DFT results

Compound, Space group, Case, Theory, Remark, Result, observed
Fe3Ir3Co8, Cmmm, -, DFT (r2SCAN), -, electronic DOS in a window of about ±0.4 eV centered on the Fermi energy 0.733 states/eV per atom; spin polarisation in the vicinity of the Fermi level -47.04 %; largest single-site spin moment (m_max) 3.124 Bohr magnetons, -
CsAlS2, "R-3m, #166", -, DFT (PBEsol), without LO-TO splitting, highest Γ-point phonon frequency 400 cm⁻¹, -
LaFeSnN, P4/nmm, spins alternating (110) planes, DFT (PBEsol), -, magnetic moment per atom 0.00 μB/atom, -
Ir2RhCu21, P2/m, -, EV93, -, computed band gap 0.00 eV, -
Fr2CuF5, "P4/mmm, #123", -, DFT (r2SCAN), -, computed band gap 0.00 eV, -
Ru2Ir9Co, "P4/mmm, #123", at a pressure of 3 GPa, DFT (PBEsol), -, computed band gap 0.00 eV, -
Co3Ni, "P-6m2, #187", under biaxial strain of -0.5% in the (0001) plane, WC, -, computed band gap 0.00 eV, -
NiSnBi, "R-3m, #166", -, r²SCAN-L, doubtful: it includes the strain energy of another functional's geometry, E_form -0.04 eV per atom, -
TaTi4W5, P4/mmm, -, PET-MAD-S 1.6 (machine-learned potential), -, elastic stiffness c44 41.13 GPa; Poisson's ratio (Voigt–Reuss–Hill average) 0.419; longitudinal wave velocity of the polycrystalline aggregate 4.284 km/s; isotropic aggregate VS 1.599 km/s; Debye temperature from elastic constants 213.6 K, -
SrAl2ZrO6, P4/mmm, -, SevenNet-0 (machine-learned potential), -, mean atomic volume 10.4 Å³ per atom, -
Ag3Rh3Ni6Al4, "Cm, #8", -, vdW-DF2, doubtful: it includes the strain energy of another functional's geometry, E_form -0.16 eV per atom, -
ZB indium phosphide, -, under +2.25% shear between [001] and [110], TASK, -, electron effective mass 0.11 mₑ, unstrained InP (F-43m): electron mass = 0.078 m_e (298 K)